Calculated properties

B₆Sc₂Zr (P6/mmm, hexagonal)
functional: r²SCAN
interband ε2 (0.5 eV): 36
interband ε2 (0.75 eV): 13
interband ε2 (1 eV): 5.8
interband ε2 (1.25 eV): 2.8
interband ε2 (1.5 eV): 1.8
interband ε2 (2 eV): 7.5

CaCuIn₄ (Cmcm, orthorhombic)
functional: r²SCAN
interband ε2 (0.5 eV): 109
interband ε2 (0.75 eV): 69
interband ε2 (1 eV): 53
interband ε2 (1.25 eV): 47
interband ε2 (1.5 eV): 46
interband ε2 (2 eV): 24

Ho2Ru3Ge5 (Ibam)
functional: r²SCAN
interband ε2 (3 eV): 16
interband ε2 (5 eV): 12

In₂Se (Cmcm, orthorhombic)
functional: r²SCAN+rVV10
interband ε2 (3 eV): 19
interband ε2 (5 eV): 5.2

SrPd9Ga2 (I41/amd)
functional: r²SCAN
interband ε2 (0.5 eV): 68
interband ε2 (0.75 eV): 35
interband ε2 (1 eV): 24
interband ε2 (1.25 eV): 22
interband ε2 (1.5 eV): 20
interband ε2 (2 eV): 20

Mg6IrIn2 (P-62m)
functional: r²SCAN
interband ε2 (3 eV): 14
interband ε2 (5 eV): 2.7

O₂Sc₄Si₃Y₂ (I4/mmm, tetragonal)
functional: r²SCAN
interband ε2 (0.5 eV): 32
interband ε2 (0.75 eV): 16
interband ε2 (1 eV): 14
interband ε2 (1.25 eV): 15
interband ε2 (1.5 eV): 14
interband ε2 (2 eV): 13

B₂Hf₂Ru₅Zn (P4/mbm, tetragonal)
functional: r²SCAN
interband ε2 (0.5 eV): 59
interband ε2 (0.75 eV): 33
interband ε2 (1 eV): 30
interband ε2 (1.25 eV): 27
interband ε2 (1.5 eV): 21
interband ε2 (2 eV): 16

AuN₂Ni₆Zn (Fm3̄m, cubic)
functional: r²SCAN
interband ε2 (3 eV): 11
interband ε2 (5 eV): 12

In₂LaRh₃ (P6/mmm, hexagonal)
functional: r²SCAN
interband ε2 (0.5 eV): 17
interband ε2 (0.75 eV): 13
interband ε2 (1 eV): 24
interband ε2 (1.25 eV): 19
interband ε2 (1.5 eV): 17
interband ε2 (2 eV): 12

La3In5 (Cmcm)
functional: r²SCAN
interband ε2 (3 eV): 11
interband ε2 (5 eV): 8.8

Y4Ir2Cu (R-3m)
functional: r²SCAN
interband ε2 (0.5 eV): 41
interband ε2 (0.75 eV): 24
interband ε2 (1 eV): 18
interband ε2 (1.25 eV): 19
interband ε2 (1.5 eV): 17
interband ε2 (2 eV): 14

CaPtZn (Pnma, orthorhombic)
functional: r²SCAN
interband ε2 (3 eV): 10
interband ε2 (5 eV): 4.5

Zr9Cu2P4 (P4/mbm)
functional: r²SCAN
interband ε2 (0.5 eV): 74
interband ε2 (0.75 eV): 42
interband ε2 (1 eV): 28
interband ε2 (1.25 eV): 23
interband ε2 (1.5 eV): 20
interband ε2 (2 eV): 19

CGaRu₂Sc (Cmcm, orthorhombic)
functional: r²SCAN
interband ε2 (0.5 eV): 40
interband ε2 (0.75 eV): 38
interband ε2 (1 eV): 33
interband ε2 (1.25 eV): 27
interband ε2 (1.5 eV): 30
interband ε2 (2 eV): 23

AgAu₄Bi (F4̄3m, cubic)
functional: r²SCAN
interband ε2 (3 eV): 14
interband ε2 (5 eV): 6.1

CuGeMn₂S₄ (I4̄2m, tetragonal)
functional: r²SCAN
interband ε2 (0.5 eV): 1.2
interband ε2 (0.75 eV): 1.6
interband ε2 (1 eV): 2.4
interband ε2 (1.25 eV): 9.7
interband ε2 (1.5 eV): 9.6
interband ε2 (2 eV): 5.6

C₂MnY (P6₃/mmc, hexagonal)
functional: r²SCAN
interband ε2 (3 eV): 8.2
interband ε2 (5 eV): 6.9

TiPd14Cu (P4/mmm)
functional: r²SCAN
interband ε2 (0.5 eV): 105
interband ε2 (0.75 eV): 81
interband ε2 (1 eV): 59
interband ε2 (1.25 eV): 48
interband ε2 (1.5 eV): 36
interband ε2 (2 eV): 23

Co₂CrGe (Fm3̄m, cubic)
functional: r²SCAN
interband ε2 (3 eV): 28
interband ε2 (5 eV): 8.0

GeSeTe (Pmm2, orthorhombic)
functional: r²SCAN+rVV10
interband ε2 (3 eV): 7.0
interband ε2 (5 eV): 9.1

CrGaMnNb (F4̄3m, cubic)
functional: r²SCAN
interband ε2 (0.5 eV): 39
interband ε2 (0.75 eV): 29
interband ε2 (1 eV): 21
interband ε2 (1.25 eV): 24
interband ε2 (1.5 eV): 24
interband ε2 (2 eV): 26

CuKSe₃Te (P2₁/m, monoclinic)
functional: r²SCAN+rVV10
interband ε2 (3 eV): 13
interband ε2 (5 eV): 4.3

Mg₁₄NiZn (P6̄m2, hexagonal)
functional: r²SCAN
interband ε2 (3 eV): 4.0
interband ε2 (5 eV): 0.86

MgVCoRu (F-43m)
functional: r²SCAN
interband ε2 (3 eV): 25
interband ε2 (5 eV): 7.9

Nb (Im3̄m, cubic)
functional: r²SCAN
interband ε2 (0.5 eV): 4.0
interband ε2 (0.75 eV): 4.2
interband ε2 (1 eV): 6.9
interband ε2 (1.25 eV): 11
interband ε2 (1.5 eV): 14
interband ε2 (2 eV): 18

Ba3Cu2Sb4 (C2/m)
functional: r²SCAN+rVV10
interband ε2 (0.5 eV): 17
interband ε2 (0.75 eV): 25
interband ε2 (1 eV): 21
interband ε2 (1.25 eV): 19
interband ε2 (1.5 eV): 19
interband ε2 (2 eV): 12

AuPt₂Sc₄ (R3̄m, rhombohedral)
functional: r²SCAN
interband ε2 (0.5 eV): 74
interband ε2 (0.75 eV): 45
interband ε2 (1 eV): 39
interband ε2 (1.25 eV): 27
interband ε2 (1.5 eV): 19
interband ε2 (2 eV): 9.5

CuLa₂Ni₃P₄ (P4̄m2, tetragonal)
functional: r²SCAN
interband ε2 (0.5 eV): 51
interband ε2 (0.75 eV): 45
interband ε2 (1 eV): 27
interband ε2 (1.25 eV): 16
interband ε2 (1.5 eV): 11
interband ε2 (2 eV): 15

Ba2Au4Ga3Ge (P-4m2)
functional: r²SCAN
interband ε2 (3 eV): 6.6
interband ε2 (5 eV): 6.5

In₈La₂Sn (P4/mmm, tetragonal)
functional: r²SCAN
interband ε2 (3 eV): 10
interband ε2 (5 eV): 5.2

Er₅Sb₃ (Pnma, orthorhombic)
functional: r²SCAN+rVV10
interband ε2 (0.5 eV): 57
interband ε2 (0.75 eV): 32
interband ε2 (1 eV): 21
interband ε2 (1.25 eV): 19
interband ε2 (1.5 eV): 18
interband ε2 (2 eV): 11